Simulation summary

Task: estimate the r²SCAN molecular dynamics result for the recoil ejection of AlH from the surface of initially bare Al(111), then modified (added H: 3.6 per nm²) (kick along the outward normal to the group AlH as a whole, which has 6 Al-Al bonds to the surface and whose Al lies 1.61 Å below the highest atom, 0.83 nm² cell at 0 K, one trajectory after a recoil of 3.645 eV).
Answer: maximum attractive force on the departing AlH 1.74 eV/Å, AlH rise at max. force 1.74 Å, polar angle of the AlH flight direction upon escape from the surface 3 °, parallel kinetic energy E_∥ of AlH on clearing the surface 0.00 eV, kinetic energy of AlH in its center-of-mass frame as it clears the surface 0.01 eV and kinetic energy in the slab upon escape of the AlH species 0.23 eV

Task: estimate the r²SCAN result for an O atom (bonded to 1 In and 2 Ga; 3.01 Å from the defect) at an O vacancy (charge +2; the missing O was bonded to 3 Ga; nearest metals Ga at 2.1 Å, Ga at 2.4 Å, Ga at 2.5 Å, In at 3.2 Å and Ga at 3.3 Å) in amorphous In-Ga-O with In:Ga = 1:2 (remark: not checked against measurements; a learned potential made the glass; without the cell's charged background, about 0.2 eV higher per unit of positive charge; with the core hole its sign may differ).
Answer: O 1s BE shift (initial state only) vs. mean O BE of the defect-free film -0.30 eV and initial-state O 1s core-level binding energy shift relative to the same atom in the defect-free structure 0.09 eV